Simulation summary

When interstitial C next to interstitial C in diamond cubic Si (Fd-3m) (charge -1, spin 1/2, about Cs symmetry, nucleus: Si with 4 Si at 2.32 to 2.36 Å, 5.12 Å from the atom with the most spin, mean of 2 alike) is calculated with DFT-HSE06, the atomic spin population (Voronoi partitioning) is 0.016 electrons, the PAW-sphere s spin population of the atom is 0.002 electrons and the p contribution to the site's PAW-sphere spin magnetisation is 0.005 electrons.